[hybrid DFT (HSE06)] 4H-SiC [P63mc], Sc on Si's site next to a vacancy of C, 4H polytype, charge 0, spin 1/2, on the hexagonal site of C and the quasi-cubic site of Si, about Cs symmetry, nucleus: Si with 3 C at 1.85 to 1.90 Å, 3.23 Å from the atom with the most spin, mean of 2 alike (remark: the isotropic part lacks core polarization): ²⁹Si isotropic hyperfine coupling constant = -38.7 MHz, A_dip(²⁹Si) (A∥ = A_iso + 2A_dip) = -7.70 MHz
[r2SCAN on HSE06 geometries] diamond cubic Si, S_Si-Se_Si associate, charge +1, spin 1/2, about C3v symmetry, nucleus: Si with 4 Si at 2.35 to 2.36 Å, 4.62 Å from the atom with the most spin, mean of 3 alike (remark: probably depends on the cell's size; sensitive to the k-mesh; the isotropic part lacks core polarization): ²⁹Si isotropic hyperfine coupling constant = -12.9 MHz, A_dip(²⁹Si) (A∥ = A_iso + 2A_dip) = -0.46 MHz